Simulation summary

DFT (r2SCAN) run on Ag₄BrCl₃ (space group P4̄3m, cubic) finished: average electron effective mass = 0.30 m_0
rev-vdW-DF2 run on Sn₃GeO₈ (space group P2, monoclinic) finished: formation energy referenced to the Pbcn phases of SnO₂ and GeO₂ = 21.34 meV/atom